Crystal, Case, Method, Remark, Mean nearest-neighbor distance of F [Å], Shortest nearest-neighbor distance of F [Å], Longest nearest-neighbor distance of F [Å], Displacement of F from the lattice site [Å], Mean nearest-neighbor distance of the replaced atom in the undoped host [Å]
P42/mnm SnO2 with [F_O] = 1.7×10²¹ cm⁻³ (3.12% of O sites), "periodic array of neutral dopants, at the undoped r2SCAN lattice, site symmetry mm2", r²SCAN, not checked against measurements, 2.201, 2.176, 2.213, 0.01, 2.064